DFT results

We ran DFT (r2SCAN) on an extra Na atom in amorphous GeS2 (charge +1, Fermi level at mid-gap, mean over cells' lowest sites) (remark: not checked against measurements; a learned potential made the glass; the guest binds to a flaw of the glass in some cells; the glass settled further in some cells) and found that its heat of solution relative to bulk Na is -1.86 eV and its solution energy with a gas-phase Na atom as reference is -2.94 eV.
When aqueous Si–N hydrolysis of the Si(OH)3-NHSiH3 cluster model of SiN_x with water as the attacking species (associative reaction in pure water with 4 more waters included explicitly) is calculated with LC-ωPBE-D3(BJ)/SMD//B3LYP-D4 (remark: this method missed its lab check), the ΔG of the product complex vs. separated reactants (25 °C) is -12.8 kJ/mol.